First-principles data

| Crystal | System | Method | Remark | Transition level above valence band of amorphous InGaZnO4 (+1/0) [eV] | Transition level above valence band of amorphous InGaZnO4 (0/-1) [eV] |
|---|---|---|---|---|---|
| substitutional N on an O site with added F near the amorphous SiO2/amorphous InGaZnO4 interface | d_int = 3.0 Å (in a-InGaZnO4, from interface #1) | HISS | one site in one model; a metastable level in HSE06; the glass itself may hold the carrier; includes a wider rearrangement of the stack; its depth differs with its charge; the same calculation in HSE06 missed its lab check | 3.01 | 3.44 |